DFT results

[r²SCAN+rVV10] bare CoSi2(111), ending in a Si-Co-Si trilayer, N atom (bonded to 2 H and C, and to Si of the surface) of intact adsorbed tBuNH2, coverage 0.91 per nm²: minimum N–H bond length = 1.02 Å, length of the longest nitrogen–hydrogen bond = 1.03 Å, d_N-C = 1.52 Å, N–Si(surf) bond length = 1.97 Å, height relative to the topmost heavy atom of the surface before adsorption = 1.8 Å
[r²SCAN+rVV10] (0001) surface of β-Si3N4 with NH2 and NH coverages of 6.0 and 6.0 nm⁻², surface N atom (bonded to 2 H, and to C of the adsorbate; accepting an H bond from N; 0.7 Å above the adsorbate-free surface's top heavy atom) beside reacted W(CO)6 (turned into C6H2NO6W (with NH2 from the slab, on Si)), areal coverage of 0.67 per square nanometer (remark: other products may be lower): minimum N–H bond length = 1.00 Å, length of the longest nitrogen–hydrogen bond = 1.01 Å, interatomic distance of the N-C bond (substrate to adsorbate) = 1.32 Å, r(H···A) as hydrogen-bond acceptor from N–H = 2.36 Å
[r²SCAN+rVV10] aminated m-HfO2(001) surface with bridging NH2 and bridging OH coverages of 3.8 and 3.8 nm⁻², respectively, surface N atom (bonded to 3 H and Hf; donating an H bond to O; 0.9 Å above the adsorbate-free surface's top heavy atom) beside reacted acetylacetone (enol) (split into C5H7O2 (on Hf) and H (on N)), areal coverage of 0.95 per square nanometer (remark: the surface is metastable, as it has a lower form; other products may be lower): minimum N–H bond length = 1.01 Å, length of the longest nitrogen–hydrogen bond = 1.02 Å, d_N-Hf = 2.42 Å, H···O distance of the donated hydrogen bond = 2.15 Å
[r²SCAN+rVV10] AlN(0001) slab with a mixed top termination of 75% Al–NH2 and 25% Al–NH3, surface N atom (bonded to 2 H and Al, and to B of the adsorbate; donating 3 H bonds to N; 0.2 Å above the adsorbate-free surface's top heavy atom) beside intact adsorbed BCl3, areal coverage of 1.00 per square nanometer (remark: the slab has an unscreened polarization field): minimum N–H bond length = 1.03 Å, length of the longest nitrogen–hydrogen bond = 1.06 Å, d_N-Al = 2.09 Å, interatomic distance of the N-B bond (substrate to adsorbate) = 1.60 Å, shortest donated H···N hydrogen-bond length = 1.78 Å
[r²SCAN+rVV10] (111)-oriented TiN with O on every N site of the next growth layer and H attached to one of every three such O atoms, N atom (in H5N2, which has no bond to the surface; bonded to 3 H and N; donating 2 H bonds to O) of reacted N2H4 (turned into H5N2 (with H from the slab, with no bond to the surface)), areal coverage of 1.08 per square nanometer (remark: an idealized termination; other products may be lower): minimum N–H bond length = 1.01 Å, length of the longest nitrogen–hydrogen bond = 1.06 Å, nitrogen–nitrogen bond length = 1.45 Å, shortest donated H···O hydrogen-bond length = 1.61 Å, height relative to the topmost heavy atom of the surface before adsorption = 2.0 Å
[r²SCAN+rVV10] clean (10-10) surface of GaN, N atom (bonded to 2 H and C, and to Ga of the surface; donating an H bond to N) of intact adsorbed aniline, areal coverage of 1.01 per square nanometer: minimum N–H bond length = 1.01 Å, length of the longest nitrogen–hydrogen bond = 1.04 Å, d_N-C = 1.43 Å, N–Ga(surf) bond length = 2.10 Å, H···N distance of the donated hydrogen bond = 2.03 Å, height relative to the topmost heavy atom of the surface before adsorption = 1.8 Å
[r²SCAN+rVV10] Si(100)-(2×1), with one NH2 and one H on each dimer, and every NH2 on the same side of the row, surface N atom (bonded to 2 H and Si, and to In of the adsorbate; donating an H bond to N; 0.1 Å below the adsorbate-free surface's top heavy atom) beside intact adsorbed InMe3, coverage 0.85 per nm²: minimum N–H bond length = 1.02 Å, length of the longest nitrogen–hydrogen bond = 1.03 Å, d_N-Si = 1.80 Å, interatomic distance of the N-In bond (substrate to adsorbate) = 2.39 Å, H···N distance of the donated hydrogen bond = 2.30 Å
[r²SCAN+rVV10] OH-terminated α-cristobalite SiO2(101) bearing 4.9 single Si–OH groups per square nanometer, N atom (in a molecule with no bond to the surface; bonded to 3 H; accepting an H bond from O, donating an H bond to O) of intact adsorbed NH3, areal coverage of 0.61 per square nanometer: minimum N–H bond length = 1.01 Å, length of the longest nitrogen–hydrogen bond = 1.02 Å, r(H···A) as hydrogen-bond acceptor from O–H = 1.61 Å, H···O distance of the donated hydrogen bond = 2.23 Å, height relative to the topmost heavy atom of the surface before adsorption = 1.4 Å
[r²SCAN+rVV10] amorphous Al2O3 surface at a coverage of 7.2 OH per nm², N atom (bonded to 3 H, and to Al of the surface) of intact adsorbed NH3, areal coverage of 0.90 per square nanometer (remark: one small patch, and a learned potential made the glass; the surface is metastable, as it has a lower form): minimum N–H bond length = 1.01 Å, length of the longest nitrogen–hydrogen bond = 1.02 Å, N–Al(surf) bond length = 2.04 Å, height relative to the topmost heavy atom of the surface before adsorption = 0.0 Å